Calculations on zinc at an interstitial site in rock-salt PbSe with r2SCAN+rVV10 yield a QTAIM charge of the Zn atom with the defect in the +2 charge state of 0.71 e.